r2SCAN+rVV10 gives the (010) surface of Bi2AlSe2BrCl4 (No. 2) (top layer Cl, then half a plane of Br and Bi) a mean in-plane tensile surface stress of 0.1 N/m. r2SCAN gives the (100) surface of Ni2SnP (No. 62) (top layer Sn, then Ni) a mean in-plane tensile surface stress of -0.2 N/m.